{"formula": "wurtzite GaN", "sg": "P63mc", "case": "Fe on Ga's site next to O on N's site, charge 0, spin 2, about Cs symmetry, nucleus: Ga with 4 N at 1.91 to 1.97 Å, 3.18 Å from the atom with the most spin, mean of 2 alike", "xc": "PBEsol on HSE06 geometries", "remark": "the isotropic part lacks core polarization", "isotropic ⁶⁹Ga hyperfine coupling a [MHz]": 8.01, "axial ⁶⁹Ga hyperfine coupling b (A∥ = a + 2b) [MHz]": 0.76}
{"formula": "monoclinic gallium(III) oxide", "case": "Be-vacancy pair (Be_Ga–Va_Ga), charge -1, spin 1/2, on the Ga site with 4 O at a mean 1.84 Å and the Ga site with 6 O at a mean 2.00 Å, about C1 symmetry, nucleus: Ga with 4 O at 1.81 to 1.85 Å, 4.07 Å from the atom with the most spin", "xc": "HSE06 hybrid DFT", "remark": "this charge is never the stable one; the ground state is unsure; the isotropic part lacks core polarization", "isotropic ⁶⁹Ga hyperfine coupling a [MHz]": 4.54, "axial ⁶⁹Ga hyperfine coupling b (A∥ = a + 2b) [MHz]": 0.85}